A Ga atom (bonded to 5 O; 2.90 Å from the defect) at an O vacancy (charge 0; the missing O was bonded to 3 In; nearest metals In at 1.7 Å, In at 2.1 Å, In at 2.4 Å, Ga at 2.9 Å and Ga at 3.5 Å) in amorphous InGaZnO4 quenched at 3 K/ps was studied in r2SCAN (remark: such values missed their lab check; a learned potential made the glass), where its C_Q (e²qQ/h) of ⁷¹Ga equals -13.8 MHz and its quadrupolar asymmetry parameter η_Q equals 0.68.